compound	space group	theory	site magnetic moment (max.) [μB]	magnetization [T]	abs(P(E_F)) [%]	E(lowest non-FM order) − E(FM) [meV per magnetic atom]
BaIn	R3̄m	r2SCAN+rVV10	0.07	0.00	0.00	-12